| Formula | Space group | Case | Functional | Result |
|---|---|---|---|---|
| Re$_2$SSe$_2$Te | #2 | ultrathin sheet, 2 layers | LDA | ionization potential (IP) 5.24 eV |
| Mg$_5$AgSn$_4$ | #123 | (110) face, 4.7 Å film | GGA-PBEsol | surface formation energy 0.63 J m-2 |
| BaMgAsF | #129 | (100) face, 8.7 Å film | N12-SX | calculated minimum direct energy gap 2.029 eV |
| VMo | #221 | (110) face, 8.6 Å film | r²SCAN | vacuum work function 4.64 eV |
| Mg3Au2Ag2 | C2/m | In substituting for Mg (next to 2 Ag, 6 Au and 6 Mg), 1 in 12 | r²SCAN | D(E) averaged from about 0.4 eV below to about 0.4 eV above E$_F$ 0.264 states/eV per atom |
| Pt$_7$Al | #225 | neutral missing Pt atom (next to 2 Al and 10 Pt), 32-atom cell | GGA-PBEsol | D(E) averaged from about 0.4 eV below to about 0.4 eV above E$_F$ 0.971 states/eV per atom |
| MgPd$_7$Te$_2$ | #69 | - | optB88-vdW | D(E) averaged from about 0.4 eV below to about 0.4 eV above E$_F$ 0.469 states/eV per atom |
| Ti2WCo | Cmmm | - | PET-OMat-S (machine-learned potential) | V/N 14.6 Å3/atom |